Calculated properties

Pt2Si(101)/Ta3N5(023) interface
functional: r²SCAN+rVV10
remark: this method failed a lab check: work of separation
work of separation: 1.31 J/m²

InBi/6H-SiC(0001) stack
functional: r²SCAN with HSE06 band edges
remark: this method failed its lab check
Ec − EF at the interface: 0.82 eV
EF − Ev at the interface: 2.09 eV

KTaO3/K0.5Na0.5NbO3 heterojunction on a (001) PrScO3 substrate
functional: a dielectric-dependent hybrid + spin-orbit coupling
remark: this method failed a lab check: barrier for electrons
conduction band discontinuity ΔEc (positive if higher in K0.5Na0.5NbO3): -0.574 eV

crystalline W3AlN4 in contact with a-ZrO2, with 2 O/nm² at the interface
functional: r²SCAN with HSE06 band edges
remark: a learned potential made the glass; doubtful
EF − Ev at the interface: 4.20 eV

TiSi/Si(001) stack, with La segregation
functional: r2SCAN
interfacial energy γ: 1.23 J/m²

VN/4H-SiC(0001) stack
functional: r²SCAN with HSE06 band edges
remark: this method failed its lab check
Ec − EF at the interface: 1.85 eV
EF − Ev at the interface: 1.29 eV

CuZn(110)/Ta-terminated TaB2(0001) (aluminium diboride type)
functional: r²SCAN+rVV10
work of separation: 4.09 J/m²
work of adhesion (limited to the metal's work of cohesion): 3.23 J/m²
contact angle: 0 deg
equilibrium interfacial distance d0: 2.15 Å

SrMoO4(112)/Rb2PtS2(001) interface
functional: r²SCAN+rVV10
work of separation: 0.34 J/m²
shortest nearest-neighbour distance across the interface: 2.92 Å
interfacial dipole energy: 1.78 eV

AlInP2(001) [zincblende (100)] deposited on ZnSiAs2(100), lattice match 4
functional: r²SCAN+rVV10 with HSE06 band edges
remark: not checked against measurements
valence band discontinuity ΔEv (positive if higher in AlInP2): -0.57 eV
conduction band discontinuity ΔEc (positive if higher in AlInP2): -0.08 eV

Nb2AlC(0001)/InSe(0001) [P6_3/mmc] interface
functional: r²SCAN+rVV10
shortest nearest-neighbour distance across the interface: 2.53 Å
interfacial dipole energy: -0.24 eV

Ca3PN(110) deposited on TbNiSb(110)
functional: r²SCAN+rVV10 with HSE06 band edges
remark: 4f levels left out
valence band discontinuity ΔEv (positive if higher in Ca3PN): 0.38 eV
conduction band discontinuity ΔEc (positive if higher in Ca3PN): 1.55 eV

La2Sn5/GaN(10-10) stack
functional: r²SCAN with HSE06 band edges
remark: this method failed its lab check
Ec − EF at the interface: 0.78 eV
EF − Ev at the interface: 2.37 eV

crystalline Ti3Nb in contact with a-HfO2, with 4.5 O/nm² at the interface
functional: r²SCAN with HSE06 band edges
remark: a learned potential made the glass; doubtful
EF − Ev at the interface: 4.203 eV

Lu3Si5/BAs(001) stack
functional: r²SCAN with HSE06 band edges
remark: this method failed a lab check: a barrier's change between two contacts on one III–V crystal; this method failed a lab check: a barrier's change between two nitrides or other such compounds on Si or Ge
Ec − EF at the interface: 1.16 eV
EF − Ev at the interface: 0.60 eV

ZrTe3(001) on a Sb2Se3(100) substrate
functional: r²SCAN+rVV10 with HSE06 band edges
remark: this method failed a lab check: a barrier's change between two metals on one substrate
Ec − EF at the interface: 0.88 eV
EF − Ev at the interface: 0.46 eV

Sr4As2O(110)/Mg3Sb2(10-11) interface
functional: r²SCAN+rVV10
work of separation: 1.12 J/m²
shortest nearest-neighbour distance across the interface: 2.00 Å
interfacial dipole energy: -2.11 eV

WSi2(001)/BaTiF6(10-10) interface
functional: r²SCAN+rVV10
shortest nearest-neighbour distance across the interface: 1.75 Å
interfacial dipole energy: 0.08 eV

indium replacing germanium at the interface between NiGe(212) and Ge(001), 2D concentration of 1.55×10¹⁴ atoms per cm²
functional: r2SCAN
remark: the contact is strongly strained; an idealized interface; this method failed its lab check
dopant segregation energy (interface minus Ge bulk): -0.87 eV
segregation energy from bulk NiGe: -0.48 eV
transfer energy from bulk Ge to bulk NiGe: -0.39 eV

a-ErYO3/GaN interface
functional: r²SCAN with hybrid band edges
remark: a learned potential made the glass; 4f levels left out
valence band discontinuity ΔEv (positive if higher in GaN): 1.02 eV

IrO2(100)/AgInTe2(110) interface
functional: r²SCAN+rVV10
remark: this method failed a lab check: work of separation
work of separation: 1.35 J/m²

GaSb(111)A/Mg4Nb2O9(0001) interface
functional: r²SCAN+rVV10
work of separation: 0.75 J/m²
shortest nearest-neighbour distance across the interface: 2.12 Å
interfacial dipole energy: 1.39 eV

NbSn2 on Si(111)
functional: r2SCAN
interfacial energy γ: 1.51 J/m²

Si(110) deposited on CuGaSe2(110)
functional: r²SCAN+rVV10 with HSE06 band edges
valence band discontinuity ΔEv (positive if higher in Si): 0.19 eV

CdS/HgMgS (Hg content 37.5%) heterojunction on a (001) ZnSe substrate
functional: HSE06 + spin-orbit coupling
conduction band discontinuity ΔEc (positive if higher in Hg0.375Mg0.625S): 0.189 eV
valence band discontinuity ΔEv (positive if higher in CdS): 0.130 eV
theoretical Eg(CdS): 2.041 eV
theoretical Eg(Hg0.375Mg0.625S): 2.360 eV

Fd-3m MgAl2O4(100) on P-6m2 WN(10-12)
functional: r²SCAN+rVV10
remark: this method missed its lab check
zero-frequency relative permittivity of the film in the normal direction: 7.96

AuSn4(010)/TiS3(10-1) interface
functional: r²SCAN+rVV10
shortest nearest-neighbour distance across the interface: 2.67 Å
interfacial dipole energy: -0.54 eV

Ga2Te5(101)/CaCN2(11-20) interface
functional: r²SCAN+rVV10
work of separation: 0.47 J/m²
shortest nearest-neighbour distance across the interface: 1.96 Å
interfacial dipole energy: 1.26 eV

Ba3Nb2O8(01-12)/Ba2MgWO6(110) interface
functional: r²SCAN+rVV10
work of separation: 1.12 J/m²
shortest nearest-neighbour distance across the interface: 2.12 Å
interfacial dipole energy: -0.86 eV

MoTe2/SnSe heterobilayer
functional: r²SCAN+rVV10 with HSE06 band edges
conduction band discontinuity ΔEc (positive if higher in MoTe2): -0.501 eV

a-Nb0.7Mg0.3O2.05/4H-SiC interface
functional: r²SCAN with hybrid band edges
remark: a learned potential made the glass
valence band discontinuity ΔEv (positive if higher in 4H-SiC): 2.591 eV

Tm/AlGaAs2(110) stack
functional: r2SCAN
interfacial energy γ: -2.80 J/m²

interfacial In occupying Ge or Si lattice sites in the SiO2/Si0.5Ge0.5(001) heterostructure, 2D concentration of 1.62×10¹⁴ atoms per cm²
functional: HSE06
remark: an idealized interface; this method failed its lab check
segregation energy from bulk Si0.5Ge0.5: -0.21 eV